We ran DFT (r2SCAN) on IrRu2V(001) in P1 (outermost layer RuIr, subsurface VIr and, on the other side, outermost layer 2 Ru, subsurface V) and found that its average surface energy of the two slab faces is 2.73 J/m^2 and its mean direction-averaged surface stress (tensile positive) is 3.2 N/m. We ran r2SCAN+U on Co2O3H3Cl(31-1) in C2/m (outermost layer OHCl, subsurface 2 Co and, on the other side, outermost layer Co2O4H4, subsurface OHCl) and found that its average surface energy of the two slab faces is 0.69 J/m^2, its offset of occupied surface levels above the VB edge is 0.19 eV, its depth of empty surface states below the conduction band minimum is 0.43 eV and its mean direction-averaged surface stress (tensile positive) is -0.1 N/m. We ran DFT (r2SCAN) on chalcopyrite AlCuSe2(101) in I-42d (outermost layer Se, subsurface Al, Se and Al and, on the other side, outermost layer Cu, subsurface Se and Cu) and found that its average surface energy of the two slab faces is 0.48 J/m^2 and its mean direction-averaged surface stress (tensile positive) is 0.0 N/m. When the (001) surface of LiEu2IrO6 in P21/c (ending in 2 O over LiIr and, on the other side, ending in Eu2O2 over 2 O) is calculated with DFT (r2SCAN), the average surface energy of the two slab faces is 1.45 J/m^2 and the mean direction-averaged surface stress (tensile positive) is 0.6 N/m. When Sn5Rh3Tb2(010) in Cmc21 (outermost layer half a layer of Tb, subsurface Sn) is calculated with DFT (r2SCAN), the average surface energy of the two slab faces is 1.07 J/m^2 and the mean direction-averaged surface stress (tensile positive) is 0.8 N/m. When Zn23Y6(111) in Fm-3m (outermost layer Zn, subsurface 3 Zn and, on the other side, outermost layer 3 Zn, subsurface 3 Y) is calculated with DFT (r2SCAN), the average surface energy of the two slab faces is 1.36 J/m^2 and the mean direction-averaged surface stress (tensile positive) is 1.1 N/m. When the (10-10) surface of NbAs in P-6m2 (ending in Nb over As and, on the other side, ending in As over Nb) is calculated with DFT (r2SCAN), the average surface energy of the two slab faces is 2.18 J/m^2 and the mean direction-averaged surface stress (tensile positive) is 1.0 N/m. When AgCaAs(11-20) in P-62m (outermost layer half a layer of Ca, subsurface Ag and, on the other side, outermost layer half a layer of Ca, subsurface Ca) is calculated with DFT (r2SCAN), the average surface energy of the two slab faces is 1.01 J/m^2 and the mean direction-averaged surface stress (tensile positive) is 0.8 N/m.